{"formula": "AgAuCdSiS4", "sg": "I-4", "xc": "DFT (PBEsol)", "remark": "without LO-TO splitting", "highest zone-center phonon frequency [cm⁻¹]": 486}